Simulation summary

1. Ti7Bi (I4/mmm), Nb_{Ti} (next to 4 Bi and 8 Ti), 1 in 28: PBEsol (remark: doubtful: it relaxed to a cell whose proportions differ from the given one's by over 8%) average DOS within approximately ±0.4 eV of the Fermi level 1.349 states/eV per atom
2. TiTa2NbC3 (R3m), neutral Ti-on-Ta antisite (site 1 of 2), 28-atom cell: r2SCAN average DOS within approximately ±0.4 eV of the Fermi level 0.491 states/eV per atom
3. MgPd5Ga2 (I4/mmm), neutral Mg-on-Ga antisite, 32-atom cell: optB88-vdW average DOS within approximately ±0.4 eV of the Fermi level 0.278 states/eV per atom
4. Nb2CN(110) (Cmc21), 4.1 Å film: HSE06 average DOS within approximately ±0.2 eV of the Fermi level 0.370 states/eV per atom